Simulation summary

[r²SCAN] Nd2Mg [Cmcm]: enthalpy of formation = -0.08 eV per atom
[r2SCANh] Cs2Se3 [Cmc21]: enthalpy of formation = -1.01 eV per atom